Task: estimate the r2SCAN result for a Zn atom (neighbours O at 1.99, 1.99 and 2.02 Å; H at 1.73 Å; nearest metal Ga at 3.08 Å; 1.73 Å from the defect) at interstitial H (charge -1; as H on metal; nearest metals Zn at 1.7 Å, Ga at 1.8 Å, Ga at 3.0 Å, Zn at 3.3 Å and Ga at 3.3 Å) in a-InGaZnO4 obtained at a quenching rate of 3 K ps⁻¹ (remark: not checked against measurements; a learned potential made the glass; usually not the lowest form at this charge; includes a lasting rearrangement of the glass; without the cell's charged background, about 0.2 eV higher per unit of positive charge; with the core hole its sign may differ).
Answer: initial-state Zn 1s binding-energy shift (relative to its element's mean in the defect-free film) 0.04 eV and initial-state Zn 1s binding-energy shift (relative to the same atom without the defect) 0.30 eV